Computed values

[r²SCAN+rVV10//rev-vdW-DF2] Si3H8/Si-terminated Mo3Si(110) with an F precoverage of 14.8 nm⁻², 1.35 nm² cell (remark: the same calculation in rev-vdW-DF2 missed its lab check on clean surfaces; the surface itself rearranges; the layer rearranges into a lower form than its reference; it may split as it lands; may include a further rebuilding of the surface): E_ads (negative if bound) = -0.43 eV
[r²SCAN with HSE06 band edges] ZrSiO4 (I41/amd, #141), substitutional molybdenum on the zirconium site (remark: less sure for a partly filled d or f shell; the host's gap may be too narrow): double donor level (2+/+) above Ev = 1.97 eV, double donor level (2+/+) below Ec = 4.48 eV, donor level (+/0) above Ev = 3.14 eV, donor level (+/0) below Ec = 3.31 eV, acceptor level (0/−) above Ev = 4.38 eV, acceptor level (0/−) below Ec = 2.06 eV
[HSE06] GaN, complex formed by substitutional boron on the gallium site and substitutional iron on the gallium site, charge 0, spin 5/2, about C1 symmetry, nucleus: N with 3 Ga at 1.95 Å and 1 Fe at 1.96 Å, 1.96 Å from the atom with the most spin: p-projected spin magnetization within the atom's PAW sphere = 0.105 electrons
[r2SCAN] amorphous InGaZnO_x (In/Ga/Zn molar ratio 3/1/1), O atom (bonded to 3 In and 1 Zn; 2.70 Å from the defect) at an O vacancy holding one H (charge -1; as H on metal; the missing O was bonded to 2 In, 1 Ga and 1 Zn; nearest metals Zn at 2.0 Å, Ga at 2.1 Å, In at 2.3 Å, In at 2.5 Å and In at 3.2 Å) (remark: such values missed their lab check; a learned potential made the glass; it may ionize in a larger cell; metals trap two of the electrons, and in HSE06 such forms are almost never as stable as charge +1): NQCC C_Q for ¹⁷O = -2.54 MHz, ηQ = 0.24
[PBEsol] C_i at an asymmetric Σ27 GB in bcc W ((1 -4 1)/(-11 -4 5), 35.4°), site ranked 70 of 77 from the most stable by a learned potential, 0.78 solute atoms per nm² (remark: not checked against measurements): segregation energy relative to the most stable bulk W site (negative = bound) = -0.22 eV
[r2SCAN] an O vacancy with added S near the interface of amorphous Al2O3 on β-Ga2O3(-201), 1.1 Å into the amorphous Al2O3 from interface 1 (remark: one site in one model; one charge is only metastable; the glass itself may hold the carrier; the passivant doesn't stay bonded at the defect; includes a wider rearrangement of the stack; the same calculation in HSE06 missed its lab check): (+5/+4) defect level above EV of β-Ga2O3 = 0.22 eV
[HSE06-D3(BJ)//r²SCAN+rVV10] Si3N4(0001) (β phase) covered by NH2 at 6.0 per nm² and NH at 6.0 per nm², etch step (*N)2(*NH)SiF + HF(g) → (*N)2SiF2···*NH2 (HF adding across the Si-N back bond (to *NH), with a neighbouring group of the surface as the proton's relay), 1.50 nm² cell (remark: not checked against measurements): adsorption energy before reaction (negative if bound) = -0.72 eV
[B3LYP-D4/C-PCM] the first transition state in the aqueous oxidation of the Ge-Si bond of Ge(OH)-Si at a corner of a ten-atom cage cut from silicon and capped with H, as on a (111) face, with Si elsewhere (a cluster model of SiGe) by peracetic acid, 3 further explicit waters, etchant at 1 mol/L, multistep oxidation; at this point: Si-O forms: Ge–Si(leaving group) distance = 2.393 Å, imaginary-mode frequency νi (magnitude) = 73 cm^-1